Calculated properties

According to HSE06, a neutral Ga$_\text{Si}$ center (4-fold site) in La$_{2}$Ni$_{4}$GaSi$_{3}$ (P$\bar{4}$m2) (simulation box of 30 atoms) has a density of states within about 0.4 eV of the Fermi energy of 0.541 states/eV per atom.
At the HSE06 level, a Cd$_\text{Ga}$ center (2-fold site) in SrNi$_{2}$Ga$_{9}$ (P6/mmm) (1 out of 18) shows a density of states within about 0.4 eV of the Fermi energy of 0.282 states/eV per atom.
At the MS0 level, an Au$_\text{Hf}$ center in hafnium triselenide (P2$_{1}$/m) (1 out of 8) shows a density of states within about 0.4 eV of the Fermi energy of 0.199 states/eV per atom.
According to PBEsol, Mg$_{2}$Au$_{3}$Cu (Cmmm) (remark: doubtful) has a density of states within about 0.4 eV of the Fermi energy of 0.267 states/eV per atom.
At the HSE06 level, Bi incorporated on the Al sublattice in D03 Cu3Al (25% Bi) (remark: doubtful) shows a density of states within about 0.4 eV of the Fermi energy of 0.259 states/eV per atom.
According to r²SCAN, V substituting for Mo (next to 6 Se) in NbMo3Se4Te4 (P3m1) (1 in 9) has a density of states within about 0.4 eV of the Fermi energy of 0.418 states/eV per atom.
At the PBEsol level, Ba$_{4}$Sr$_{3}$CaBi$_{4}$ (I$\bar{4}$2m) shows a density of states within about 0.4 eV of the Fermi energy of 1.138 states/eV per atom and a maximum zone-centre vibrational frequency of the computational cell of 150.9 cm^-1.
According to r²SCAN, a Ni$_\text{Zn}$ center in TaZn$_{2}$Al$_{5}$ (C2/m) (dopant: Ni, 12.5%) has a density of states within about 0.4 eV of the Fermi energy of 0.342 states/eV per atom.